Simulation summary

crystal & space group & system & theory & remark & result \\
\hline
alpha-Al2O3 & R-3c & Si on Al's site next to a vacancy of Al, charge 0, spin 1, about C1 symmetry & r2SCAN on HSE06 geometries & - & summed spin population Σρ(Al) -0.03 electrons; summed spin population Σρ(O) 2.03 electrons; summed spin population Σρ(Si) 0.00 electrons \\
wurtzite AlN & P6$_{3}$mc, No. 186 & N self-interstitial, charge -2, spin 1/2, about Cs symmetry & r2SCAN on HSE06 geometries & this charge is never the stable one & summed spin population Σρ(Al) 0.07 electrons; summed spin population Σρ(N) 0.93 electrons \\
Si$_{2}$N$_{2}$O & Cmc2$_{1}$, No. 36 & Al–H complex ($\mathrm{Al_{Si}}$–$\mathrm{H_{i}}$), charge +1, spin 1/2, about C1 symmetry & PBEsol on HSE06 geometries & - & summed spin population Σρ(Al) 0.00 electrons; summed spin population Σρ(H) 0.00 electrons; summed spin population Σρ(N) 0.87 electrons; summed spin population Σρ(O) 0.14 electrons; summed spin population Σρ(Si) -0.01 electrons \\